DFT results

At the VASP (PBEsol with hybrid band edges) level, Zn-doped (10^19.8 cm⁻³) GaSb alloyed with 12% AlSb and grown at 700 °C with an anion share of 1 shows a log₁₀ of the hole density in cm⁻³ of 19.80, a base-10 logarithm of the equilibrium solubility in cm⁻³ of 20.48 and a supersaturation in energy terms of -0.364 eV.

At the VASP (PBEsol with hybrid band edges) level, GaAs doped to 10^19 cm⁻³ with zinc, grown at 600 °C in 10^−1 bar of hydrogen with the anion chemical potential a fraction 0.5 of the way from the anion-poor to the anion-rich limit, and subsequently annealed at 450 °C shows a log₁₀ of the hole density in cm⁻³ of 19.00, a log10 of the compensating charge density in e/cm³ of 15.25 and a supersaturation in energy terms of -0.159 eV.

At the HSE (33% exact exchange) defect energies in mass action level, a crystal of SnS grown at anion share 0.9 and a temperature of 700 °C, with sodium doping of 10^20.2 per cm³ shows a log₁₀ of the hole density in cm⁻³ of 20.21 and a log10 of the compensating charge density in e/cm³ of 17.52.

According to VASP (PBEsol with hybrid band edges), WS2, doped with 10^19.8 cm⁻³ Nb, grown at 600 °C with anion share 0.1 has a log₁₀ of the hole density in cm⁻³ of 18.65, an acceptor ionisation energy of 0.186 eV and a supersaturation in energy terms of 0.0977 eV.

At the DFT code (r2SCAN) level, SnSe, doped with 10^19.9 cm⁻³ Na, grown at 700 °C with anion share 1 and 10^−3 bar of hydrogen shows a log₁₀ of the hole density in cm⁻³ of 20.43, an acceptor ionisation energy of 0.00104 eV and a supersaturation in energy terms of -0.245 eV.

According to our DFT code (r2SCAN), a crystal of GaAs grown at anion share 1 and a temperature of 850 °C, with magnesium doping of 10^17.8 per cm³ has a log₁₀ of the hole density in cm⁻³ of 17.73, an acceptor ionisation energy of 0.0208 eV, a base-10 logarithm of the equilibrium solubility in cm⁻³ of 19.18 and a supersaturation in energy terms of -0.525 eV.

At the VASP (PBEsol) level, a crystal of GaSb grown at anion share 0.5 and a temperature of 650 °C, with zinc doping of 10^19.52 per cm³ shows a log₁₀ of the hole density in cm⁻³ of 19.64, an acceptor ionisation energy of 0.0105 eV, a log10 of the compensating charge density in e/cm³ of 14.69, a base-10 logarithm of the equilibrium solubility in cm⁻³ of 20.66 and a supersaturation in energy terms of -0.607 eV.

According to VASP (PBEsol), BP doped to 10^18 cm⁻³ with beryllium, grown at 1100 °C in 10^−3 bar of hydrogen with the anion chemical potential a fraction 0 of the way from the anion-poor to the anion-rich limit, and subsequently annealed at 575 °C has a log₁₀ of the hole density in cm⁻³ of 17.83, an acceptor ionisation energy of 0.0710 eV and a supersaturation in energy terms of -0.577 eV.

At the VASP (PBEsol with hybrid band edges) level, CuGaS₂:Li ([Li] = 10^17.2 cm⁻³, growth temperature 900 °C, anion share 1, Cu share 1) shows a log₁₀ of the hole density in cm⁻³ of 17.84, a log10 of the compensating charge density in e/cm³ of 19.41 and a supersaturation in energy terms of -1.09 eV.

At the VASP (PBEsol) level, ZnSe, doped with 10^18 cm⁻³ Li, grown at 1000 °C with anion share 0.4 shows a log₁₀ of the hole density in cm⁻³ of 17.71, a base-10 logarithm of the equilibrium solubility in cm⁻³ of 20.82 and a supersaturation in energy terms of -0.700 eV.

At the VASP (PBEsol) level, SnO, doped with 10^19.8 cm⁻³ K, grown at 700 °C with anion share 1 and 10^−3 bar of hydrogen (remark: hydrogen from H2 or its compound with the anion, whichever gives it the lower chemical potential) shows a log₁₀ of the hole density in cm⁻³ of 19.87, an acceptor ionisation energy of 0.0606 eV and a supersaturation in energy terms of 0.220 eV.

According to our DFT code (r2SCAN), Si_(1−x)Ge_x (x = 14%) doped with 10^19.5 cm⁻³ Ga and grown at 900 °C has a log₁₀ of the hole density in cm⁻³ of 19.50, an acceptor ionisation energy of 0.0354 eV and a supersaturation in energy terms of -0.336 eV.

At the VASP (PBEsol with hybrid band edges) level, GaAs doped with beryllium (10^20.6 cm⁻³) and selenium (10^19.7 cm⁻³) at a growth temperature of 900 °C and an anion share of 0.65 shows a log₁₀ of the hole density in cm⁻³ of 20.25, an acceptor ionisation energy of 0.0202 eV, a log10 of the compensating charge density in e/cm³ of 19.9 and a supersaturation in energy terms of 0.0146 eV.

At the VASP (PBEsol with hybrid band edges) level, 10^17 cm⁻³ Al-doped 4H-SiC from growth at 1500 °C and anion share 1 shows a log₁₀ of the hole density in cm⁻³ of 15.26 and a supersaturation in energy terms of -1.40 eV.

At the VASP (PBEsol with hybrid band edges) level, GaSe, doped with 10^18.5 cm⁻³ Cd, grown at 900 °C with anion share 1 shows a log₁₀ of the hole density in cm⁻³ of 16.81, an acceptor ionisation energy of 0.177 eV and a supersaturation in energy terms of 0.224 eV.

According to HSE (33% exact exchange) defect energies in mass action, a crystal of GaP grown at anion share 0.7 and a temperature of 800 °C, with zinc doping of 10^17.05 per cm³ has a log₁₀ of the hole density in cm⁻³ of 17.02, a base-10 logarithm of the equilibrium solubility in cm⁻³ of 18.91 and a supersaturation in energy terms of -0.790 eV.